Calculated properties

ALD cycle of Ni(CH2CHCH2)Cp then CH₃OH depositing Ni thermally on Ni(111), doses: 10 Pa for 2 s then 100 Pa for 10 s, with 5 s purges; a mean-field microkinetic model on optB88-vdW//rev-vdW-DF2 (worse than guessing on published processes) (remark: this model missed its lab check; the model has no sink for the precursor's carbon, so any that stays limits growth; no growth of Ni, with solid C favoured; that may be false, as this functional puts deposition too far uphill); net Ni deposition per ALD cycle at 100 °C: 0.00 atoms/nm²; net Ni deposition per ALD cycle at 200 °C: 0.00 atoms/nm²; net Ni deposition per ALD cycle at 300 °C: 0.00 atoms/nm²; net Ni deposition per ALD cycle at 400 °C: 0.011 atoms/nm²
S diffusion along the coincidence interface of Ir(111) with N-terminated wurtzite AlN(000-1), surface cell ratio 4:3, misorientation 30°, ε1 = 1% and ε2 = 1% in AlN; RPBE (remark: the same calculation in r2SCAN missed its lab check; an idealized interface); energy penalty for substitutional occupancy by S relative to its most stable state there: 0.28 eV; excess energy of interstitial or interstitialcy S over the most favorable S state there: 0.00 eV
Si₃N₄(0001) (β phase) covered by NH₂ at 6.0 per nm² and NH at 6.0 per nm², etch step (*N)2(*NH)Si(NH2) + HF(g) + HF(g) → (*N)(*NH)SiF(NH2) + *NH + HF(g) (HF breaking the Si-N back bond (to *N), with a second HF as the proton's relay), lateral cell area of 1.50 nm²; ωB97M-V//r2SCAN+rVV10 (remark: r2SCAN+rVV10 missed its lab check on barriers; a higher saddle may lie on the way; the saddle covers only a later part of the step; the saddle covers only part of the step); reverse barrier from an intermediate: 0.14 eV
cation-codoped polar orthorhombic ZrO₂ containing Y (6.25% of cation sites) and W (3.12% of cation sites), σ = 0, Zr₂₉Y₂WO₆₄ SQS (one configuration), homogeneous P reversal through P4_2/nmc; r2SCAN+rVV10 (remark: not checked against measurements); polarisation switching barrier: 31.5 meV per formula unit; energy of the switched state referenced to the as-built state, dopants staying on the same sites: -5.7 meV per formula unit; Ps = ΔP/2 along the c axis: 52.5 μC/cm2
zinc-blende aluminium phosphide (F4̄3m), interstitial H atom, q = -1, defect density 1×10²⁰ cm⁻³, RTA at 300 K, without phonon-carrier scattering; HSE06 (partly with r2SCAN force constants) + T-matrix and Boltzmann transport (remark: the same calculation in r2SCAN missed its lab check on dopants that give free carriers; the defect's scattering is probably a little low; rough, as an atom is too loosely held to be harmonic); frequency up to which the spectral thermal conductivity integrates to 50% of κ_lat: 3.8 THz; phonon MFP Λ at κ_cum/κL = 50%: 74 nm
the reaction Ru(Me-amd)2(CO)2* → Ru(Me-amd)2(CO)* + CO* on Ru(0001), Me-amd: N,N'-dimethylacetamidinate; harmonic transition-state theory on RPBE//rev-vdW-DF2 (remark: the barrier may be far too high, as the path may not begin at the reactant's lowest pose); log10 of the forward rate coefficient in s⁻¹ at 200 °C: 9.1; log10 of the forward rate coefficient in s⁻¹ at 300 °C: 9.7; log10 of the forward rate coefficient in s⁻¹ at 400 °C: 10.1; log10 of the reverse rate coefficient in s⁻¹ per surface site at 300 °C, for unit coverages of the reacting species: 6.9; log10 γ at 300 °C, γ = reaction probability per gas-surface collision: -8.3
gaseous FeI(CO), name: carbonyliodoiron; G0W0@ωB97X-D3(BJ)//ωB97X-D3(BJ) (remark: not checked against measurements); ionization energy of occupied level 7, counted from the highest, degenerate levels grouped: 11.2 eV; ionization energy of occupied level 8, counted from the highest, degenerate levels grouped: 12.3 eV; ionization energy of occupied level 9, counted from the highest, degenerate levels grouped: 16.4 eV; ionization energy of occupied level 10, counted from the highest, degenerate levels grouped: 16.5 eV; ionization energy of occupied level 11, counted from the highest, degenerate levels grouped: 16.7 eV; ionization energy of occupied level 12, counted from the highest, degenerate levels grouped: 19.8 eV
dissociation of adsorbed HCOOH into HCOO* and H* on Ir(111) bearing 1.9 hexafluoroacetylacetonate per nm², 1.61 nm² cell, hfac: hexafluoroacetylacetonate; rev-vdW-DF2; length of the breaking O-H bond in the transition state: 1.61 angstrom; transition-state imaginary-mode wavenumber with immobile slab atoms, sign dropped: 247 cm^-1; net Bader charge of the adsorbate at the transition state: -0.32 e; E_ZPE(TS) − E_ZPE(IS): -0.16 eV
rutile-type TiO₂ with 1 Sc on the Ti sublattice and 1 Cl on the O sublattice per 16-formula-unit cell, lowest-energy configuration found, relaxed to zero stress, space group Cm, parent rutile axes with a ≤ b; DFT (LDA) (remark: the same calculation in PBEsol on the r2SCAN+rVV10 structure missed its lab check; the rutile cell can't hold a distortion that may lower it); ε∞ along a: 6.84; electronic dielectric constant ε∞ along b: 6.84; high-frequency dielectric constant along c: 8.17
adsorbate-free Al(111), surface Al atom (bonded to 6 Al, and to C of the adsorbate; 0.5 Å above the adsorbate-free surface's top heavy atom) beside the adsorbed product of the step Pt(MeCp)Me3 → Pt(MeCp)Me2* + Me*, at a coverage of 0.91/nm²; r2SCAN+rVV10 (remark: the product may have lower forms); smallest bond length d(Al–Al): 2.87 angstrom; longest Al-Al bond distance: 2.90 angstrom; length of the Al-C bond to the adsorbed species: 2.01 angstrom
bulk PbF₂ crystal (Fm-3m), etch reaction PbF2(s) + 2 C2H6(g) → Pb(C2H5)2(g) + 2 HF(g); HSE06-D3(BJ)//r2SCAN+rVV10 (remark: only r2SCAN+rVV10 has a lab check's verdict); energy change of the overall reaction per etched atom: 5.36 eV
non-polar orthorhombic (Pbcn) ZrO2 with N on 3.12% of the anion sites and Cl on 3.12% of the anion sites, Zr₃₂O₆₀N₂Cl₂ supercell, zero stress; r2SCAN+rVV10; Cl effective coordination number: 3.4; average first-shell bond length of Cl: 2.640 angstrom
amorphous oxide of In and Zn in the atomic ratio 1:2, Zn atom (neighbours O at 1.95, 1.98 and 2.04 Å; H at 1.67 Å; nearest metal Zn at 2.71 Å; 1.67 Å from the defect) at an O vacancy holding one H (charge -1; as H on metal; the missing O was bonded to 4 Zn; nearest metals Zn at 1.6 Å, Zn at 1.6 Å, Zn at 1.8 Å, Zn at 2.1 Å and Zn at 3.3 Å); HSE06 ΔSCF on r2SCAN geometries (remark: not checked against measurements; a learned potential made the glass; it may ionize in a larger cell; metals trap two of the electrons, and in HSE06 such forms are almost never as stable as charge +1; without the cell's charged background, about 0.2 eV higher per unit of positive charge); XPS chemical shift ΔEb of the Zn 2p level relative to its mean in the defect-free film: 0.00 eV
gas-phase dissociative electron attachment e⁻ + PH(NEtMe)2 → P(NEtMe)2 + H⁻; B2GP-PLYP-D3(BJ)//ωB97X-D3(BJ) (remark: not checked against measurements); Eth (thermochemical, 0 K): 2.64 eV
aqueous cleavage of the Sn-O bond of Sn(OH)3-OIn(OH)2(H2O) (a cluster model of an oxide of In, Ga, Zn or Sn, such as IGZO or ITO) by acid hydrolysis with H3O⁺, with 3 extra water molecules treated explicitly, 1 mol L⁻¹ etchant, via hydrolysis; ωB97M-V/C-PCM//B3LYP-D4 (remark: this method missed its lab check; the change with temperature is unreliable; the metal has fewer neighbors than in many solids, so may react far more easily than its film; the metal may hold too few waters; ωB97M-V's barriers on metals are below measured ones; forms with a further bridge, which can be much lower, were left out); log10 k (Eyring, per bond, k in s⁻¹, 80 °C, 1 M etchant): 4.7; log10 k (Eyring, per bond, k in s⁻¹, 160 °C, 1 M etchant): 6.1
H₂/Rh(211) (methylcyclopentadienyl precoverage 2.2 nm⁻²), simulation cell of 1.78 nm² in the surface plane; rev-vdW-DF2 (remark: an adsorbed state may be short-lived; it may split as it lands); adsorbate net charge from Bader charge analysis: -0.04 e; adsorption-induced work function change: -0.02 eV; maximum harmonic vibrational wavenumber of the adsorbate: 2425 cm^-1